Calculated properties

wurtzite zinc oxide in P6_3mc, Ba at the Zn position (Ba_Zn), charge state q = 0
functional: HSE
on-site force constant of Ba (softest direction): 10.9 eV/Å²
on-site force constant of Ba (intermediate direction): 11.4 eV/Å²
on-site force constant of Ba (stiffest direction): 11.4 eV/Å²